Simulation summary

At the r²SCAN level, O vacancy with added F near the amorphous Al2O3/amorphous SiO2 interface (1.2 Å into the amorphous Al2O3 from interface 1) (remark: one site in one model; a nearby site is lower; a lower state of another sort isn't counted; includes a wider rearrangement of the stack; a lower structure may be missing; not checked against measurements) shows a defect passivation energy, F2 molecule reference, mid-gap Fermi level of amorphous Al2O3 (negative = energy released) of -5.66 eV and a reaction energy for passivating the defect with HF and liberating 1/2 H2, Fermi level at the middle of the amorphous Al2O3 band gap (exothermic negative) of -2.84 eV.
At the HSE level, an O vacancy with added 2 F near the interface of amorphous SiO2 on amorphous InGaZnO4 (model 2) (0.5 Å into the amorphous InGaZnO4 from interface 1) (remark: one site in one model; includes a wider rearrangement of the stack; a lower structure may be missing; not checked against measurements) shows a defect passivation energy, F2 molecule reference, mid-gap Fermi level of amorphous InGaZnO4 (negative = energy released) of -5.97 eV and an energy of the passivation reaction with 2 HF that releases H2 (negative = exothermic), E_F at midgap of amorphous InGaZnO4 of -0.16 eV.
According to HSE, the fluorine-decorated oxygen vacancy close to the a-Al2O3/bixbyite-In2O3(001) interface (1.9 Å into the amorphous Al2O3 from interface 1) (remark: one site in one model; includes a wider rearrangement of the stack; a lower structure may be missing; not checked against measurements) has a passivation reaction energy with respect to F2 molecules, with the Fermi level at midgap of bixbyite In2O3 (negative = exothermic) of -2.50 eV and a passivation reaction energy (negative if exothermic) from HF, releasing 1/2 H2 (Fermi level at mid-gap of bixbyite In2O3) of 0.41 eV.
At the HISS level, missing O atom with 2 F atoms added, near the boundary of amorphous HfO2 on amorphous In2O3 (2.4 Å into the amorphous In2O3 from interface 1) (remark: one site in one model; a lower structure may be missing; not checked against measurements) shows a defect passivation energy, F2 molecule reference, mid-gap Fermi level of amorphous In2O3 (negative = energy released) of -4.80 eV and an energy of the passivation reaction with 2 HF that releases H2 (negative = exothermic), E_F at midgap of amorphous In2O3 of 1.28 eV.
At the HISS level, a Si dangling bond (backed by three O) with added F near the interface of SiO2 on Si(001) (model 4) (3.3 Å into the amorphous SiO2 from interface 1) (remark: one site in one model; its depth differs with its charge; the site was built around H, so may be tight; a lower structure may be missing; not checked against measurements) shows an energy of the passivation reaction with respect to free F2 molecules, for a Fermi level at the center of the Si bandgap (negative values exothermic) of -6.17 eV and a ΔE_pass (from HF, 1/2 H2 released, E_F at Si midgap, negative if exothermic) of -3.12 eV.
According to HISS, near-interface W_Ga plus F in an a-Al2O3/a-InGaZnO4 stack (0.5 Å into the amorphous InGaZnO4 from interface 1) (remark: one site in one model; includes a wider rearrangement of the stack; not checked against measurements) has a defect passivation energy, F2 molecule reference, mid-gap Fermi level of amorphous InGaZnO4 (negative = energy released) of -1.74 eV and a reaction energy for passivating the defect with HF and liberating 1/2 H2, Fermi level at the middle of the amorphous InGaZnO4 band gap (exothermic negative) of 1.30 eV.
According to r²SCAN, missing O atom with 2 F atoms added, near the boundary of amorphous HfO2 on amorphous InGa3Zn2O8 (2.5 Å into the amorphous InGa3Zn2O8 from interface 1) (remark: one site in one model; includes a wider rearrangement of the stack; a lower structure may be missing; not checked against measurements) has a defect passivation energy, F2 molecule reference, mid-gap Fermi level of amorphous InGa3Zn2O8 (negative = energy released) of -5.43 eV and an energy of the passivation reaction with 2 HF that releases H2 (negative = exothermic), E_F at midgap of amorphous InGa3Zn2O8 of 0.20 eV.
According to HSE, missing O atom with 2 F atoms added, near the boundary of amorphous HfO2 on amorphous In3GaZn2O8 (0.5 Å into the amorphous In3GaZn2O8 from interface 1) (remark: one site in one model; a lower structure may be missing; not checked against measurements) has a defect passivation energy, F2 molecule reference, mid-gap Fermi level of amorphous In3GaZn2O8 (negative = energy released) of -6.72 eV and an energy of the passivation reaction with 2 HF that releases H2 (negative = exothermic), E_F at midgap of amorphous In3GaZn2O8 of -0.91 eV.
According to r²SCAN, a Si dangling bond (backed by two Ge and one O) with added F near the interface of HfO2/SiO2 on Si0.75Ge0.25(001) strained to Si (0.4 Å into the Si0.75Ge0.25 from interface 4, the lower (001) face of Si0.75Ge0.25 against SiO2) (remark: one site in one model; the site was built around H, so may be tight; a lower structure may be missing; not checked against measurements) has a passivation energy referenced to molecular F2 (negative = exothermic, E_F at mid-gap of Si0.75Ge0.25) of -5.51 eV and a passivation reaction energy (negative if exothermic) from HF, releasing 1/2 H2 (Fermi level at mid-gap of Si0.75Ge0.25) of -2.69 eV.
At the HISS level, a Si dangling bond (backed by two N and one O) with added F near the interface of Si4O5N2 on Si(001) (1.9 Å into the amorphous Si4O5N2 from interface 1) (remark: one site in one model; the site was built around H, so may be tight; a lower structure may be missing; not checked against measurements) shows an energy of the passivation reaction with respect to free F2 molecules, for a Fermi level at the center of the Si bandgap (negative values exothermic) of -5.61 eV and a ΔE_pass (from HF, 1/2 H2 released, E_F at Si midgap, negative if exothermic) of -2.57 eV.
At the r²SCAN level, an O vacancy with added F near the interface of amorphous HfO2 on amorphous InGaZn4O7 (0.9 Å into the amorphous InGaZn4O7 from interface 2) (remark: one site in one model; not checked against measurements) shows a defect passivation energy, F2 molecule reference, mid-gap Fermi level of amorphous InGaZn4O7 (negative = energy released) of -5.07 eV and a reaction energy for passivating the defect with HF and liberating 1/2 H2, Fermi level at the middle of the amorphous InGaZn4O7 band gap (exothermic negative) of -2.25 eV.
According to r²SCAN, missing O atom with 2 F atoms added, near the boundary of amorphous Al2O3 on amorphous InGaZn4O7 (5.2 Å into the amorphous Al2O3 from interface 1) (remark: one site in one model; a nearby site is lower; a lower state of another sort isn't counted; includes a wider rearrangement of the stack; a lower structure may be missing; not checked against measurements) has a defect passivation energy, F2 molecule reference, mid-gap Fermi level of amorphous InGaZn4O7 (negative = energy released) of -5.90 eV and an energy of the passivation reaction with 2 HF that releases H2 (negative = exothermic), E_F at midgap of amorphous InGaZn4O7 of -0.26 eV.
At the HISS level, missing O atom with 2 F atoms added, near the boundary of amorphous Al2O3 on amorphous In3GaZn2O8 (0.4 Å into the amorphous In3GaZn2O8 from interface 1) (remark: one site in one model; a lower structure may be missing; not checked against measurements) shows a defect passivation energy, F2 molecule reference, mid-gap Fermi level of amorphous In3GaZn2O8 (negative = energy released) of -4.95 eV and an energy of the passivation reaction with 2 HF that releases H2 (negative = exothermic), E_F at midgap of amorphous In3GaZn2O8 of 1.13 eV.
At the r²SCAN level, a Si dangling bond (backed by two Si and one O) with added F near the interface of HfO2/SiO2 on Si(001) (0.6 Å into the Si from interface 1, the upper (001) face of Si against SiO2) (remark: one site in one model; the site was built around H, so may be tight; a lower structure may be missing; not checked against measurements) shows an energy of the passivation reaction with respect to free F2 molecules, for a Fermi level at the center of the Si bandgap (negative values exothermic) of -5.28 eV and a ΔE_pass (from HF, 1/2 H2 released, E_F at Si midgap, negative if exothermic) of -2.47 eV.
According to HSE, a regular C-C bond with added 2 F near the interface of SiO2 on the polar faces of 4H-SiC (model 4) (1.1 Å into the 4H-SiC from interface 1, the Si face, (0001), of 4H-SiC against SiO2) (remark: one site in one model; the defect moves or rebonds away from this site; not checked against measurements) has a reaction energy ΔE for passivation with F2 molecules as the atom reservoir (ΔE < 0 if exothermic, E_F at midgap in 4H-SiC) of -3.05 eV and a passivation reaction energy (negative if exothermic) from 2 HF, releasing H2 (Fermi level at mid-gap of 4H-SiC) of 2.76 eV.
At the HSE level, O vacancy with added F near the amorphous HfO2/amorphous InGaZnO4 interface (0.8 Å into the amorphous InGaZnO4 from interface 1) (remark: one site in one model; a nearby site is lower; a lower state of another sort isn't counted; includes a wider rearrangement of the stack; a lower structure may be missing; not checked against measurements) shows a defect passivation energy, F2 molecule reference, mid-gap Fermi level of amorphous InGaZnO4 (negative = energy released) of -1.77 eV and a reaction energy for passivating the defect with HF and liberating 1/2 H2, Fermi level at the middle of the amorphous InGaZnO4 band gap (exothermic negative) of 1.13 eV.